Pt2SeS3 (P-3m1) | rev-vdW-DF2 | mean atomic volume 19 Å^3/atom
SrAs (Immm, orthorhombic), (100) surface plane, slab thickness = 6.9 Å | r2SCAN | average nearest-neighbor distance 2.760 angstrom | film thickness measured between the outermost atomic centers 4.621 angstrom | minimum interatomic distance 2.455 angstrom
SrBiAs (C2/c, monoclinic), Sr-site Ba, 1/10 substitution | PET-OMat-S (machine-learned potential) | energy of substitution -0.1 eV
Y2Hf2N3 (C2/m, monoclinic), (010) surface plane, slab thickness = 8.4 Å | r2SCAN | average DOS within approximately ±0.2 eV of the Fermi level 0.451 states/eV per atom
MoPd9Ag2 (P4/mmm) | BLYP | average DOS within approximately ±0.4 eV of the Fermi level 1.000 states/eV per atom
Pt3AuZn4 (P4/mmm), (110) surface, 4.0 Å film | HISS (remark: doubtful: it includes the strain energy of another functional's geometry) | surface formation energy 1.6 J/m²
Hg2MgBe2Se3Te2 (Cm, monoclinic) | rSCAN | formation enthalpy -0.6 eV per atom
trigonal Se (P3121), Ge substituting for Se, 11.1% Ge | HSE06 | calculated largest gap near EF 0.426 eV | calculated HOMO-LUMO gap 0.000 eV [measured: undoped Se (hexagonal, P3121): band gap 1.74 eV (300 K, direct)]
CaLa4Se5 (I4/m, tetragonal) | GAM | average DOS within approximately ±0.4 eV of the Fermi level 1.175 states/eV per atom
MnGe4Se5 (I4, tetragonal), (100) surface plane, slab thickness = 8.7 Å | PBEsol | surface formation energy 0.4 J/m²
Sr2LaTe3 (P-3m1, trigonal), (10-10) surface plane, slab thickness = 11.9 Å | r2SCAN | average nearest-neighbor distance 3.211 angstrom | film thickness measured between the outermost atomic centers 10.71 angstrom | minimum interatomic distance 3.087 angstrom
Tl2ReBr6 (C2/m), sheet, 2 layers | HSE06 (remark: not the ground state) | largest on-site spin moment 2.228 μB
SrPt2Si (P6_222, hexagonal), (11-20) surface plane, slab thickness = 4.1 Å | r2SCAN+SOC | average DOS within approximately ±0.2 eV of the Fermi level 0.357 states/eV per atom
Sr3MoO6 (R-3, rhombohedral), neutral Sr self-interstitial, 40-atom host supercell, chemical potentials taken from the elemental phases | PBEsol | energy of formation 0.6 eV
Rb2TeBrCl3I2 (Cm, monoclinic) | PET-MAD-S 1.6 (machine-learned potential) | compression modulus 10 GPa
Ca8Mg2Rh, thin (001)-oriented layer, thickness t ≈ 13 Å (ordered-cell indices), Sr substitution at the outermost Ca sites | PBEsol | average DOS within approximately ±0.2 eV of the Fermi level 0.988 states/eV per atom
ScSiTe3 (P-31m) | r2SCAN+rVV10 | average electron effective mass 0.52 m₀
Li2BaSiSTe3 (Cm) | PBEsol | polycrystalline transverse sound velocity 1.768 km/s | θD^el 193.0 K
VW2 (I4/mmm, tetragonal), (001) surface plane, slab thickness = 18.5 Å | HSE06 | work function 4.3 eV
Sn2Ge7C3 (Cm), neutral Ge vacancy (site 2 of 7), 48-atom cell | r2SCAN+SOC | average DOS within approximately ±0.4 eV of the Fermi level 0.145 states/eV per atom
Ca2LaAlN (P4/mmm, tetragonal), neutral La-on-Ca antisite, 30-atom simulation cell | r2SCAN | average DOS within approximately ±0.4 eV of the Fermi level 0.660 states/eV per atom
Y2FeRu3As2P2 (C2, monoclinic) | LDA (remark: doubtful: it includes the strain energy of another functional's geometry) | formation enthalpy -0.9 eV per atom
IrInO4 (P2_1/c, monoclinic), (001) surface plane, slab thickness = 13.1 Å | TASK | average DOS within approximately ±0.2 eV of the Fermi level 0.385 states/eV per atom
SrCa3Al4O10 (P1) | TPSSh (remark: doubtful: it includes the strain energy of another functional's geometry) | excess enthalpy over a mechanical mixture of Ima2 Ca2Al2O5 and Ima2 Sr2Al2O5 3.639 meV per atom